Calculated properties

gaseous MoCp(CO)2, name: dicarbonyl(cyclopentadienyl)molybdenum / ωB97M-V//ωB97X-D3(BJ) / electronic energy of the quartet relative to the doublet: 0.15 eV